Calculated properties

C-type yttrium oxide, F-on-O substitution adjacent to a F-on-O substitution, charge +1, spin 1/2, about C1 symmetry, nucleus: Y with 4 O at 2.19 to 2.30 Å and 2 F at 2.32 to 2.42 Å, with the most spin; DFT-HSE06 (remark: hardly checked against measurements for such a metal; this charge is never the stable one; the orbital term is left out, and may be large; the isotropic part lacks core polarization); ⁸⁹Y principal hyperfine coupling constant (smallest in magnitude) -39.3 MHz; intermediate-magnitude principal value of the ⁸⁹Y hyperfine tensor -39.9 MHz; ⁸⁹Y hyperfine A-tensor eigenvalue of largest magnitude -52.2 MHz